Formula & Space group & Method & Result \\
\hline
B2AsP & Cm, #8 & DFT (PBEsol) & calculated band gap 0.93 eV \\
Y3FeSb (yttrium iron antimonide) & Pm-3m, #221 & DFT (PBEsol) & energy of formation -0.26 eV per atom \\